## gas-phase ion-pair formation e⁻ + Zr(NMe2) → Zr⁺ + NMe2⁻ + e⁻
B2GP-PLYP-D3(BJ)//ωB97X-D3(BJ) results
remark: not checked against measurements; a ground state's spin is unsure; an atom's spin-orbit lowering may be too small
minimum energy thermochemically required for the reaction at 0 K: 9.60 eV

## gas-phase dissociative electron attachment e⁻ + SbH2(NEtMe) → SbH(NEtMe) + H⁻
B2GP-PLYP-D3(BJ)//ωB97X-D3(BJ) results
remark: not checked against measurements
minimum energy thermochemically required for the reaction at 0 K: 2.04 eV

## gas-phase dissociative ionization e⁻ + Si(iPr)Cl3 → Si(iPr)Cl2 + Cl⁺ + 2 e⁻
B2GP-PLYP-D3(BJ)//ωB97X-D3(BJ) results
remark: not checked against measurements
minimum energy thermochemically required for the reaction at 0 K: 17.62 eV

## gas-phase ion-pair formation e⁻ + Ta(O)Me → TaO⁺ + CH3⁻ + e⁻
CCSD(T)//ωB97X-D3(BJ) results
remark: not checked against measurements
minimum energy thermochemically required for the reaction at 0 K: 10.43 eV

## the gas-phase dissociative electron attachment e⁻ + MoCp2Me → MoCp2 + CH3⁻
B2GP-PLYP-D3(BJ)//ωB97X-D3(BJ) results
remark: not checked against measurements
minimum energy thermochemically required for the reaction at 0 K: 1.95 eV

## gas-phase dissociative electron attachment e⁻ + NHSiMe3 → SiMe3⁻ + NH, parent molecule: trimethylsilylaminyl radical
r²SCAN-D4//ωB97X-D3(BJ) results
remark: not checked against measurements
minimum energy thermochemically required for the reaction at 0 K: 3.15 eV

## gas-phase reaction e + Ru(CO)3(PF3) → CO⁺ + Ru(CO)2(PF3) + 2e
PBE0-D3(BJ)//ωB97X-D3(BJ) results
remark: not checked against measurements
minimum energy thermochemically required for the reaction at 0 K: 15.87 eV

## the gas-phase dissociative ionization e⁻ + TeI3 → TeI2⁺ + I + 2 e⁻
r²SCAN-D4//ωB97X-D3(BJ) results
remark: not checked against measurements
minimum energy thermochemically required for the reaction at 0 K: 8.90 eV

## the gas-phase dissociative electron attachment e⁻ + HfCl3(NHMe) → HfCl3⁻ + NHMe
CCSD(T)//ωB97X-D3(BJ) results
remark: not checked against measurements
minimum energy thermochemically required for the reaction at 0 K: 2.99 eV

## gas-phase dissociative ionization e⁻ + Mo(PhEt) → Mo⁺ + PhEt + 2 e⁻, PhEt: ethylbenzene
PBE0-D3(BJ)//ωB97X-D3(BJ) results
remark: not checked against measurements
minimum energy thermochemically required for the reaction at 0 K: 8.19 eV

## process MoH5(g) + e⁻ → MoH4(g) + H⁺(g) + 2e⁻
r²SCAN-D4//ωB97X-D3(BJ) results
remark: not checked against measurements
minimum energy thermochemically required for the reaction at 0 K: 15.70 eV

## gas-phase DEA channel As(NH2) + e⁻ → As⁻ + NH2
r²SCAN-D4//ωB97X-D3(BJ) results
remark: not checked against measurements; a ground state's spin is unsure
minimum energy thermochemically required for the reaction at 0 K: 1.75 eV